Computed values

formula; space group; system; theory; remark; result
Ba2HgSb2; Cmc21; (100) surface, 9.7 Å film; HSE06; -; surface energy per unit area 0.51 J m-2
RbAg₂PS₂Se₂; C2, No. 5; neutral Se antisite on the S site, 32-atom cell, from the pure elements; HSE06; doubtful: it includes the strain energy of another functional's geometry; E_f 0.31 eV